Calculated properties

At the ωB97M-V/SMD//B3LYP-D4 with no outer waters level, the aqueous conversion of [Sn(C2HO4)(H2O)3]⁺ (roughly square pyramidal, singlet, ligand bound by 2 carboxyl O, protonated at carboxyl O) to [Sn(C2HO4)(H2O)2]⁺ (seesaw, singlet, ligand bound by 2 carboxyl O, protonated at carboxyl O) (balanced by liquid water; ligand, in any protonation state: oxalate) (remark: not checked against measurements) shows a standard Gibbs energy change at 25 °C of -4.1 kJ/mol.

At the LC-ωPBE-D3(BJ)/SMD//B3LYP-D4 with no outer waters level, the aqueous conversion of [Cu(H2O2)(O2)(H2O)4]⁺ (octahedral, triplet, ligand bound by 1 O and 1 OH, protonated at O and coordinated O) to [Cu(H2O2)(O2)(H2O)3]⁺ (octahedral, singlet, ligand bound by 2 O and 1 OH, protonated at O and coordinated O) (balanced by liquid water; ligand, in any protonation state: peroxide) (remark: not checked against measurements; a ligand is largely a radical, so the oxidation state is only formal) shows a standard Gibbs energy change at 25 °C of 62.1 kJ/mol.

At the PBE0-D3(BJ)/SMD//B3LYP-D4 with no outer waters level, the aqueous conversion of [Co(C7H4O3)(H2O)4] (octahedral, quartet, ligand bound by 1 carboxyl O and 1 phenolic O) to [Co(C7H4O3)(H2O)3] (trigonal bipyramidal, quartet, ligand bound by 1 carboxyl O and 1 phenolic O) (balanced by liquid water; ligand, in any protonation state: salicylate) (remark: not checked against measurements) shows a standard Gibbs energy change at 25 °C of 3.3 kJ/mol.

According to r2SCAN-D4/SMD//B3LYP-D4 with no outer waters, the aqueous conversion of [TaO(C6H8N3O2)(OH)2] (distorted octahedral, singlet, ligand bound by 1 amine N, 1 carboxyl O and 1 ring N, protonated at ring N) to [TaO(C6H9N3O2)(OH)3] (octahedral, singlet, ligand bound by 1 amine N and 1 carboxyl O, protonated at ring N ×2) (balanced by liquid water; ligand, in any protonation state: L-histidinate) (remark: not checked against measurements) has a standard Gibbs energy change at 25 °C of 22.8 kJ/mol.

At the PBE0-D3(BJ)/SMD//B3LYP-D4 with no outer waters level, the aqueous conversion of [GeF(H2O)2]⁺ (trigonal pyramidal, singlet) to [GeF(H2O)4]⁺ (square pyramidal, singlet) (liquid water as the balancing species) (remark: not checked against measurements) shows a standard Gibbs energy change at 25 °C of 19.9 kJ/mol.

At the r2SCAN-D4/SMD//B3LYP-D4 with no outer waters level, the aqueous conversion of [TiO(H3SiO4)2(OH)2]²⁻ (distorted square pyramidal, singlet, ligand bound by 2 O, protonated at O ×6) to [TiO(H2SiO4)(H3SiO4)(OH)]²⁻ (tetrahedral, singlet, ligand bound by 2 O, protonated at O ×5) (balanced by liquid water; ligand, in any protonation state: silicate) (remark: not checked against measurements) shows a standard Gibbs energy change at 25 °C of -3.1 kJ/mol.

According to PBE0-D3(BJ)/SMD//B3LYP-D4 with no outer waters, the aqueous conversion of [WO2(C2HO4)(C2O4)(H2O)]⁻ (distorted octahedral, singlet, ligand bound by 3 carboxyl O, protonated at carboxyl O) to [WO(C2O4)2(OH)]⁻ (octahedral, singlet, ligand bound by 4 carboxyl O) (balanced by liquid water; ligand, in any protonation state: oxalate) (remark: not checked against measurements) has a standard Gibbs energy change at 25 °C of -4.9 kJ/mol.

According to ωB97M-V/SMD//B3LYP-D4 with 12 explicit outer waters and a learned potential's vibrations, the aqueous conversion of [Hf(C6H4O2)2(H2O)3] (pentagonal bipyramidal, singlet, ligand bound by 4 phenolic O) to [Hf(C6H4O2)(C6H5O2)(OH)(H2O)3] (pentagonal bipyramidal, singlet, ligand bound by 3 phenolic O, protonated at phenolic O) (balanced by liquid water; ligand, in any protonation state: catecholate) (remark: not checked against measurements; unsure by about 10 kJ/mol) has a standard Gibbs energy change at 25 °C of 37.0 kJ/mol.

According to PBE0-D3(BJ)/SMD//B3LYP-D4 with no outer waters, the aqueous conversion of [Bi(C2O4)(OH)(H2O)3] (pentagonal pyramidal, singlet, ligand bound by 2 carboxyl O) to [Bi(C2O4)(OH)(H2O)2] (square pyramidal, singlet, ligand bound by 2 carboxyl O) (balanced by liquid water; ligand, in any protonation state: oxalate) (remark: not checked against measurements) has a standard Gibbs energy change at 25 °C of -6.0 kJ/mol.

At the r2SCAN-D4/SMD//B3LYP-D4 with no outer waters level, the aqueous conversion of [Cu(NH2OH)3(H2O)3]²⁺ (octahedral, doublet, ligand bound by 1 O on N and 2 amine N, protonated at O on N ×2 and amine N) to [Cu(NH2OH)3(H2O)2]²⁺ (square pyramidal, doublet, ligand bound by 2 O on N and 1 amine N, protonated at O on N and amine N ×2) (balanced by liquid water; ligand, in any protonation state: hydroxylamine) (remark: not checked against measurements) shows a standard Gibbs energy change at 25 °C of 2.9 kJ/mol.

According to ωB97M-V/SMD//B3LYP-D4 with no outer waters, the aqueous conversion of [Fe(C7H4O3)(H2O)4]⁺ (octahedral, sextet, ligand bound by 1 carboxyl O and 1 phenolic O) to [Fe(C7H5O3)(OH)(H2O)3]⁺ (octahedral, sextet, ligand bound by 1 carboxyl O and 1 phenolic O, protonated at carboxyl O) (balanced by liquid water; ligand, in any protonation state: salicylate) (remark: not checked against measurements) has a standard Gibbs energy change at 25 °C of 17.9 kJ/mol.

According to r2SCAN-D4/SMD//B3LYP-D4 with no outer waters, the aqueous conversion of [TaO(C5H7O2)2(OH)] (distorted octahedral, singlet, ligand bound by 4 carbonyl O) to [TaO(C5H7O2)(C5H8O2)(OH)2] (octahedral, singlet, ligand bound by 3 carbonyl O, protonated at carbonyl O) (balanced by liquid water; ligand, in any protonation state: acetylacetonate) (remark: not checked against measurements) has a standard Gibbs energy change at 25 °C of 25.8 kJ/mol.

According to PBE0-D3(BJ)/SMD//B3LYP-D4 with no outer waters, the aqueous conversion of [Y(C2O4)(OH)(H2O)5] (dodecahedral, singlet, ligand bound by 2 carboxyl O) to [Y(C2O4)(OH)(H2O)3] (trigonal prismatic, singlet, ligand bound by 2 carboxyl O) (balanced by liquid water; ligand, in any protonation state: oxalate) (remark: not checked against measurements) has a standard Gibbs energy change at 25 °C of -3.4 kJ/mol.

According to ωB97M-V/SMD//B3LYP-D4 with no outer waters, the aqueous conversion of [Ga(C9H6NO)(H2O)4]²⁺ (octahedral, singlet, ligand bound by 1 phenolic O and 1 ring N) to [Ga(C9H7NO)(OH)(H2O)4]²⁺ (octahedral, singlet, ligand bound by 1 phenolic O, protonated at ring N) (balanced by liquid water; ligand, in any protonation state: 8-hydroxyquinolinate) (remark: not checked against measurements) has a standard Gibbs energy change at 25 °C of 25.2 kJ/mol.

According to ωB97M-V/SMD//B3LYP-D4 with no outer waters, the aqueous conversion of [Ag(C2O4)(OH)]²⁻ (linear, singlet, ligand bound by 1 carboxyl O) to [Ag(C2O4)(OH)]²⁻ (T-shaped, singlet, ligand bound by 2 carboxyl O) (ligand, in any protonation state: oxalate) (remark: not checked against measurements) has a standard Gibbs energy change at 25 °C of 2.7 kJ/mol.

According to ωB97M-V/SMD//B3LYP-D4 with no outer waters, the aqueous conversion of [V(C2H5NO2)(OH)(H2O)4]²⁺ (octahedral, triplet, ligand bound by 1 carboxyl O, protonated at amine N) to [V(C2H4NO2)(H2O)4]²⁺ (octahedral, triplet, ligand bound by 1 amine N and 1 carboxyl O) (balanced by liquid water; ligand, in any protonation state: glycinate) (remark: not checked against measurements) has a standard Gibbs energy change at 25 °C of 11.2 kJ/mol.

At the ωB97M-V/SMD//B3LYP-D4 with 12 explicit outer waters and a learned potential's vibrations level, the aqueous conversion of [Hf(C2H2O3)(H2O)6]²⁺ (dodecahedral, singlet, ligand bound by 1 alcohol O and 1 carboxyl O) to [Hf(C2H3O3)(OH)(H2O)5]²⁺ (dodecahedral, singlet, ligand bound by 1 alcohol OH and 1 carboxyl O, protonated at coordinated alcohol O) (balanced by liquid water; ligand, in any protonation state: glycolate) (remark: not checked against measurements; unsure by about 10 kJ/mol) shows a standard Gibbs energy change at 25 °C of 5.0 kJ/mol.

According to LC-ωPBE-D3(BJ)/SMD//B3LYP-D4 with no outer waters, the aqueous conversion of [Ca(C2O4)(OH)(H2O)6]⁻ (distorted dodecahedral, singlet, ligand bound by 1 carboxyl O) to [Ca(C2O4)(OH)(H2O)5]⁻ (capped trigonal prismatic, singlet, ligand bound by 1 carboxyl O) (balanced by liquid water; ligand, in any protonation state: oxalate) (remark: not checked against measurements) has a standard Gibbs energy change at 25 °C of -7.8 kJ/mol.

At the PBE0-D3(BJ)/SMD//B3LYP-D4 with no outer waters level, the aqueous conversion of [Ru(SO4)2(OH)(H2O)3]²⁻ (octahedral, doublet, ligand bound by 2 sulfuryl O) to [Ru(SO4)2(OH)(H2O)2]²⁻ (octahedral, doublet, ligand bound by 3 sulfuryl O) (balanced by liquid water; ligand, in any protonation state: sulfate) (remark: not checked against measurements) shows a standard Gibbs energy change at 25 °C of 10.6 kJ/mol.

At the r2SCAN-D4/SMD//B3LYP-D4 with no outer waters level, the aqueous conversion of [Hg(C3H2O4)(OH)(H2O)]⁻ (T-shaped, singlet, ligand bound by 1 carboxyl O) to [Hg(C3H3O4)(OH)2]⁻ (T-shaped, singlet, ligand bound by 1 carboxyl O, protonated at carboxyl O) (balanced by liquid water; ligand, in any protonation state: malonate) (remark: not checked against measurements) shows a standard Gibbs energy change at 25 °C of 6.1 kJ/mol.

According to PBE0-D3(BJ)/SMD//B3LYP-D4 with no outer waters, the aqueous conversion of [Ge(C2O4)(H2O)] (distorted trigonal pyramidal, singlet, ligand bound by 2 carboxyl O) to [Ge(C2O4)(H2O)2] (seesaw, singlet, ligand bound by 2 carboxyl O) (balanced by liquid water; ligand, in any protonation state: oxalate) (remark: not checked against measurements) has a standard Gibbs energy change at 25 °C of 8.3 kJ/mol.

According to ωB97M-V/SMD//B3LYP-D4 with no outer waters, the aqueous conversion of [TaO(C2H4NO2)(OH)4]²⁻ (distorted octahedral, singlet, ligand bound by 1 amine N) to [TaO(C2H4NO2)(OH)4]²⁻ (octahedral, singlet, ligand bound by 1 carboxyl O) (ligand, in any protonation state: glycinate) (remark: not checked against measurements) has a standard Gibbs energy change at 25 °C of -5.5 kJ/mol.

According to ωB97M-V/SMD//B3LYP-D4 with no outer waters, the aqueous conversion of [BaBr(H2O)7]⁺ (distorted dodecahedral, singlet) to [BaBr(H2O)6]⁺ (pentagonal bipyramidal, singlet) (balanced by liquid water) (remark: not checked against measurements) has a standard Gibbs energy change at 25 °C of 6.8 kJ/mol.

At the r2SCAN-D4/SMD//B3LYP-D4 with no outer waters level, the aqueous conversion of [Y(C2H6O7P2)(H2O)7]⁺ (capped square antiprismatic, singlet, ligand bound by 2 phosphoryl O, protonated at alcohol O and phosphoryl O ×2) to [Y(C2H6O7P2)(H2O)5]⁺ (capped trigonal prismatic, singlet, ligand bound by 2 phosphoryl O, protonated at alcohol O and phosphoryl O ×2) (balanced by liquid water; ligand, in any protonation state: 1-hydroxyethane-1,1-diphosphonate) (remark: not checked against measurements) shows a standard Gibbs energy change at 25 °C of -6.9 kJ/mol.

At the ωB97M-V/SMD//B3LYP-D4 with no outer waters level, the aqueous conversion of [WO2(C2H2O3)(OH)]⁻ (distorted square pyramidal, singlet, ligand bound by 1 alcohol O and 1 carboxyl O) to [WO(C2H2O3)(OH)3]⁻ (octahedral, singlet, ligand bound by 1 alcohol O and 1 carboxyl O) (balanced by liquid water; ligand, in any protonation state: glycolate) (remark: not checked against measurements) shows a standard Gibbs energy change at 25 °C of 21.5 kJ/mol.

At the LC-ωPBE-D3(BJ)/SMD//B3LYP-D4 with no outer waters level, the aqueous conversion of [ZnBr2(H2O)2] (tetrahedral, singlet) to [ZnBr2(H2O)4] (octahedral, singlet) (liquid water as the balancing species) (remark: not checked against measurements) shows a standard Gibbs energy change at 25 °C of 40.7 kJ/mol.

At the ωB97M-V/SMD//B3LYP-D4 with 12 explicit outer waters and a learned potential's vibrations level, the aqueous conversion of [Mn(NH3)5(H2O)]³⁺ (octahedral, quintet) to [Mn(NH3)5(H2O)]³⁺ (octahedral, triplet) (remark: not checked against measurements; unsure by about 10 kJ/mol) shows a standard Gibbs energy change at 25 °C of 33.0 kJ/mol.

According to PBE0-D3(BJ)/SMD//B3LYP-D4 with no outer waters, the aqueous conversion of [AsO(C6H4O2)]⁻ (trigonal pyramidal, singlet, ligand bound by 2 phenolic O) to [As(C6H4O2)(OH)2]⁻ (seesaw, singlet, ligand bound by 2 phenolic O) (balanced by liquid water; ligand, in any protonation state: catecholate) (remark: not checked against measurements) has a standard Gibbs energy change at 25 °C of 14.3 kJ/mol.

According to r2SCAN-D4/SMD//B3LYP-D4 with no outer waters, the aqueous conversion of [In(CH2N5)2(OH)(H2O)3] (distorted octahedral, singlet, ligand bound by 2 ring N) to [In(CH2N5)(CH3N5)(OH)2(H2O)] (trigonal bipyramidal, singlet, ligand bound by 2 ring N, protonated at ring N) (balanced by liquid water; ligand, in any protonation state: 5-aminotetrazolate) (remark: not checked against measurements) has a standard Gibbs energy change at 25 °C of 0.9 kJ/mol.

According to LC-ωPBE-D3(BJ)/SMD//B3LYP-D4 with no outer waters, the aqueous conversion of [Sn(SO4)2]²⁻ (distorted pyramidal, with the ion at the apex, singlet, ligand bound by 4 sulfuryl O) to [Sn(SO4)2(H2O)2]²⁻ (seesaw, singlet, ligand bound by 2 sulfuryl O) (balanced by liquid water; ligand, in any protonation state: sulfate) (remark: not checked against measurements) has a standard Gibbs energy change at 25 °C of 1.2 kJ/mol.

At the LC-ωPBE-D3(BJ)/SMD//B3LYP-D4 with no outer waters level, the aqueous conversion of [Fe(C8H4O4)(H2O)4]⁺ (octahedral, sextet, ligand bound by 2 carboxyl O) to [Fe(C8H5O4)(OH)(H2O)4]⁺ (octahedral, sextet, ligand bound by 1 carboxyl O, protonated at carboxyl O) (balanced by liquid water; ligand, in any protonation state: phthalate) (remark: not checked against measurements) shows a standard Gibbs energy change at 25 °C of 11.3 kJ/mol.

At the ωB97M-V/SMD//B3LYP-D4 with no outer waters level, the aqueous conversion of [Mn(C6H4O2)(OH)(H2O)2]⁻ (distorted trigonal bipyramidal, sextet, ligand bound by 2 phenolic O) to [Mn(C6H5O2)(OH)2(H2O)]⁻ (tetrahedral, sextet, ligand bound by 1 phenolic O, protonated at phenolic O) (balanced by liquid water; ligand, in any protonation state: catecholate) (remark: not checked against measurements) shows a standard Gibbs energy change at 25 °C of 24.3 kJ/mol.